DFT results

Formula  Case  Theory  Remark  a_iso(²⁷Al) [MHz]  Axial part b of the aluminum-27 hyperfine interaction (A∥ = A_iso + 2b) [MHz]
AlN (aluminium nitride)  N_i-N_i, charge -1, spin 1/2, about C1 symmetry, nucleus: Al with 5 N at 1.90 to 2.00 Å, 1.91 Å from the atom with the most spin  DD-PBE0 on HSE06 geometries  the isotropic part lacks core polarization  10.1  3.90